DFT results

dicobalt hexacarbonyl tert-butylacetylene adsorbed on TiN(111), with a full layer of O in the places of the next N, and H on one O in three, coverage 0.62 per nm², intact
functional: r2SCAN+rVV10
remark: an idealized termination
Bader charge on the adsorbate (net, positive for electron loss): -0.02 e
adsorbate-induced work function change: 0.27 eV

YAG (Y3Al5O12) [Ia-3d], Na on Al's site, on the 16a site with 6 O neighbours at a mean 1.92 Å
functional: HSE
remark: this charge state isn't settled
nearest-neighbour distance dNN of Na (neighbour: O), charge +2: 2.03 angstrom
Na dopant offset from the lattice site at q = +2: 0.60 angstrom
nearest-neighbour distance dNN of Na (neighbour: O), charge 0: 2.08 angstrom
Na dopant offset from the lattice site at q = 0: 0.29 angstrom
nearest-neighbour distance dNN of Na (neighbour: O), charge -2: 2.20 angstrom
Na dopant offset from the lattice site at q = -2: 0.00 angstrom